DFT results

| compound | case | functional | remark | result |
|---|---|---|---|---|
| the reaction Ru(hfac)2(CO)2* → Ru(hfac)2(CO)* + CO* on Ru(0001) precovered with 3.8 CO per nm² | 1.59 nm² cell, hfac: hexafluoroacetylacetonate | harmonic transition-state theory on RPBE//rev-vdW-DF2 | may be too fast, as any rise to the separated fragments isn't counted; the reactant is unbound in this method, so this means little | log₁₀ of the forward rate constant kf (s⁻¹) at 200 °C 11.5; log₁₀ of the forward rate constant kf (s⁻¹) at 300 °C 11.8; log₁₀ of the forward rate constant kf (s⁻¹) at 400 °C 12.0 |
| the reaction SiH3Cl* → SiH2Cl* + H* on Si-terminated Mo3Si(110) precovered with 8.9 Cl per nm² | 1.35 nm² cell | harmonic transition-state theory on r²SCAN+rVV10//rev-vdW-DF2 | the same calculation in rev-vdW-DF2 missed its lab check on clean surfaces' barriers; the saddle has no imaginary mode on a rigid slab; the layer rearranges into a higher form than its reference, and a lower one may exist; DFT didn't follow the whole path | log₁₀ of the forward rate constant kf (s⁻¹) at 200 °C -2.6; log₁₀ of the forward rate constant kf (s⁻¹) at 300 °C -0.4; log₁₀ of the forward rate constant kf (s⁻¹) at 400 °C 1.2; lg(k_rev/s⁻¹) at 300 °C, site-normalised, unit coverages 7.6; log10 γ (reaction probability per gas-phase collision with the surface, no blocking by the layer, 300 °C) -12.6 |
| RhO2* dissociation to RhO* + O* at the (100) surface of rhodium | - | harmonic transition-state theory on optB88-vdW//rev-vdW-DF2 | the same calculation in rev-vdW-DF2 missed its lab check on barriers | log₁₀ of the forward rate constant kf (s⁻¹) at 200 °C 8.6; log₁₀ of the forward rate constant kf (s⁻¹) at 300 °C 9.4; log₁₀ of the forward rate constant kf (s⁻¹) at 400 °C 10.0; lg(k_rev/s⁻¹) at 300 °C, site-normalised, unit coverages 9.6 |
| surface reaction Al(CH3CH(CH2)CH3)(C5H5)(ad) → Al(CH3CH(CH2)CH3)(ad) + C5H5(ad) on Al-terminated Ni2Al3 (10-11) | - | harmonic transition-state theory on optB88-vdW//rev-vdW-DF2 | the same calculation in rev-vdW-DF2 missed its lab check on barriers; no saddle, as the path falls straight to the products | log₁₀ of the forward rate constant kf (s⁻¹) at 200 °C 11.3; log₁₀ of the forward rate constant kf (s⁻¹) at 300 °C 11.7; log₁₀ of the forward rate constant kf (s⁻¹) at 400 °C 12.0; lg(k_rev/s⁻¹) at 300 °C, site-normalised, unit coverages 3.4 |
| elementary step MoF6* → MoF5* + F* on the Si termination of tetragonal MoSi2(112) at 4.8 nm⁻² I precoverage | A = 1.24 nm² | harmonic transition-state theory on RPBE//rev-vdW-DF2 | the surface itself rearranges; the layer rearranges into a higher form than its reference, and a lower one may exist; a ligand has nearly left the adsorbed molecule; may be too fast, as any rise to the separated fragments isn't counted; the reactant is unbound in this method, so this means little | log₁₀ of the forward rate constant kf (s⁻¹) at 200 °C 12.4; log₁₀ of the forward rate constant kf (s⁻¹) at 300 °C 12.4; log₁₀ of the forward rate constant kf (s⁻¹) at 400 °C 12.4 |
| SiH(CH3)3(ads) → SiH(CH3)2(ads) + CH3(ads) on Br-covered Mo(110), initial Br coverage 5.3 atoms nm⁻² | A = 1.12 nm² | harmonic transition-state theory on optB88-vdW//rev-vdW-DF2 | the same calculation in rev-vdW-DF2 missed its lab check on clean surfaces' barriers; the layer rearranges into a higher form than its reference, and a lower one may exist; only an estimate, as no saddle converged; may be too fast, as any rise to the separated fragments isn't counted | log₁₀ of the forward rate constant kf (s⁻¹) at 200 °C 2.3; log₁₀ of the forward rate constant kf (s⁻¹) at 300 °C 3.8; log₁₀ of the forward rate constant kf (s⁻¹) at 400 °C 4.9 |
| SiH2Cl2(ad) → SiHCl2(ad) + H(ad) on Ni/Si-terminated NiSi(111) precovered with PF3 at 2.6 × 10¹⁴ cm⁻² | A = 1.16 nm² | harmonic transition-state theory on rev-vdW-DF2 | this method missed its lab check on clean surfaces' barriers; the barrier may be too high, as the path starts above the reactants' lowest state; the layer rearranges into a higher form than its reference, and a lower one may exist | log₁₀ of the forward rate constant kf (s⁻¹) at 200 °C 5.3; log₁₀ of the forward rate constant kf (s⁻¹) at 300 °C 6.5; log₁₀ of the forward rate constant kf (s⁻¹) at 400 °C 7.4; lg(k_rev/s⁻¹) at 300 °C, site-normalised, unit coverages -4.0; log10 γ (reaction probability per gas-phase collision with the surface, no blocking by the layer, 300 °C) -6.9 |
| CH3CH(CH3)OH* → CH3CH(CH2)OH* + H* on Ir(111) at a MeCp precoverage of 1.9 nm⁻² | A = 1.61 nm² | harmonic transition-state theory on optB88-vdW//rev-vdW-DF2 | the same calculation in rev-vdW-DF2 missed its lab check on clean surfaces' barriers; may be too fast, as any rise to the separated fragments isn't counted | log₁₀ of the forward rate constant kf (s⁻¹) at 200 °C 3.6; log₁₀ of the forward rate constant kf (s⁻¹) at 300 °C 5.0; log₁₀ of the forward rate constant kf (s⁻¹) at 400 °C 6.0 |
| elementary step MoH2(ads) + H(ads) → MoH(ads) + H2(ads) on the Si-terminated (110) surface of Mo5Si3 | - | harmonic transition-state theory on r²SCAN+rVV10//rev-vdW-DF2 | the same calculation in rev-vdW-DF2 missed its lab check on barriers; a much lower path may exist | log10 of the site-normalized forward rate constant in s⁻¹ at unit coverages, 200 °C -10.8; log10 of the site-normalized forward rate constant in s⁻¹ at unit coverages, 300 °C -6.7; log10 of the site-normalized forward rate constant in s⁻¹ at unit coverages, 400 °C -3.8; lg(k_rev/s⁻¹) at 300 °C, site-normalised, unit coverages -0.7 |
| cyclo[CH2CH2CH2CHCH]* → cyclo[CH2CH2CHCHCH]* + H* step on D0₂₃-ZrAl3(110) (Al termination) | - | harmonic transition-state theory on r²SCAN+rVV10//rev-vdW-DF2 | the same calculation in rev-vdW-DF2 missed its lab check on barriers | log₁₀ of the forward rate constant kf (s⁻¹) at 200 °C 3.1; log₁₀ of the forward rate constant kf (s⁻¹) at 300 °C 4.8; log₁₀ of the forward rate constant kf (s⁻¹) at 400 °C 6.0; lg(k_rev/s⁻¹) at 300 °C, site-normalised, unit coverages 4.1; base-10 logarithm of the reactive sticking coefficient at 300 °C -4.4 |
| the reaction Si2H6* + Br* → SiH3SiH2* + HBr* on Si-terminated tetragonal WSi2(112) precovered with 6.4 Br per nm² | 1.24 nm² cell | harmonic transition-state theory on optB88-vdW//rev-vdW-DF2 | the same calculation in rev-vdW-DF2 missed its lab check on clean surfaces' barriers; the surface itself rearranges; the layer rearranges into a higher form than its reference, and a lower one may exist; the layer has a lower arrangement that the search missed | log10 of the site-normalized forward rate constant in s⁻¹ at unit coverages, 200 °C -10.5; log10 of the site-normalized forward rate constant in s⁻¹ at unit coverages, 300 °C -6.5; log10 of the site-normalized forward rate constant in s⁻¹ at unit coverages, 400 °C -3.7 |
| ZnF2* dissociation to ZnF* + F* at the (111) surface of platinum | - | harmonic transition-state theory on optB88-vdW//rev-vdW-DF2 | the same calculation in rev-vdW-DF2 missed its lab check on barriers | log₁₀ of the forward rate constant kf (s⁻¹) at 200 °C 8.9; log₁₀ of the forward rate constant kf (s⁻¹) at 300 °C 9.5; log₁₀ of the forward rate constant kf (s⁻¹) at 400 °C 9.9; lg(k_rev/s⁻¹) at 300 °C, site-normalised, unit coverages 11.1; base-10 logarithm of the reactive sticking coefficient at 300 °C 0.0 |